| crystal | case | functional | remark | core-level Co 2p3/2 binding energy (from the Fermi level, calibrated to one measured line) [eV] |
|---|---|---|---|---|
| bare Co(0001) | surface Co atom (bonded to H and 9 Co, and to Si of the adsorbate; 0.1 Å above the adsorbate-free surface's top heavy atom) beside reacted SiH(NMe2)3 (split into C6H18N3Si (on Co) and H (on Co)), coverage 1.19 per nm² | PBEsol ΔSCF on r²SCAN+rVV10 geometries | its lab check passed, but had no case like this; its calibration, in a metal, may not carry over; other products may be lower; about the mean of a spin-split line | 778.29 |